Computed values

We ran DFT (r2SCAN) on MgZrCd in P4/nmm and found that its bulk modulus B_0 is 66 GPa.

When Cs2GeClBr5 in I4mm is calculated with PET-OMat-S (machine-learned potential), the bulk modulus B_0 is 8 GPa.

When LiAgIn2Se4 in I-4 is calculated with DFT (r2SCAN), the bulk modulus B_0 is 41 GPa.

We ran DFT (r2SCAN) on In2CS in I-42d and found that its bulk modulus B_0 is 87 GPa.

When Zr2CrMnCo2 in Cmcm is calculated with DFT-PBEsol (remark: doubtful), the bulk modulus B_0 is 181 GPa.

We ran PET-OMat-S (machine-learned potential) on MnAgIn2Te4 in I-42m and found that its bulk modulus B_0 is 32 GPa.

We ran hybrid DFT (HSE06) on La2AgPb in Fm-3m and found that its bulk modulus B_0 is 53 GPa.

We ran MACE-MPA-0 (machine-learned potential) on Ru9Pt in P-6m2 and found that its bulk modulus B_0 is 335 GPa.

When VRu2Ga in Pm-3m is calculated with PET-MAD-S 1.6 (machine-learned potential), the bulk modulus B_0 is 208 GPa.

When GaBr2I in C2/m (constrained to the ScBr2I lattice) is calculated with MACE-MPA-0+D3(BJ) (machine-learned potential), the bulk modulus B_0 is 8 GPa.

We ran MACE-MPA-0 (machine-learned potential) on InSbS2 in P4/mmm and found that its bulk modulus B_0 is 57 GPa.

We ran DFT-PBEsol on MoNi3 in Pmmn and found that its bulk modulus B_0 is 260 GPa.

We ran PET-OMat-S (machine-learned potential) on TaTi2C in Cmmm and found that its bulk modulus B_0 is 155 GPa.

We ran PET-OMat-S (machine-learned potential) on WRu4Ag3 in I4/mmm and found that its bulk modulus B_0 is 187 GPa.

When SrSn2 in C2/m is calculated with PET-OMAD-S (machine-learned potential), the bulk modulus B_0 is 35 GPa.

We ran PET-OMat-S (machine-learned potential) on CuAg2Sn4 in C2/m and found that its bulk modulus B_0 is 57 GPa.

When NbSnS2Se2 in C2/m is calculated with HSE06+D3(BJ), the bulk modulus B_0 is 45 GPa.

When Rh3GaGe2 in P6/mmm is calculated with MACE-MPA-0 (machine-learned potential), the bulk modulus B_0 is 153 GPa.

When CdMg2ZnS4 in P3m1 is calculated with SevenNet-l3i5 (machine-learned potential), the bulk modulus B_0 is 57 GPa.

When CdIn2GeSb4 in I-42m is calculated with MACE-MPA-0 (machine-learned potential), the bulk modulus B_0 is 42 GPa.

We ran DFT-PBEsol on Y4Co2Sn5 in C2/m and found that its bulk modulus B_0 is 85 GPa.

When Cs2MgClI3 in Immm is calculated with DFT-PBEsol, the bulk modulus B_0 is 16 GPa.

We ran HSEsol on Co2MgSi in Fm-3m and found that its bulk modulus B_0 is 204 GPa.

When Cr4Zn2CO in P-3m1 is calculated with DFT (r2SCAN) (remark: not the ground state; doubtful), the bulk modulus B_0 is 195 GPa.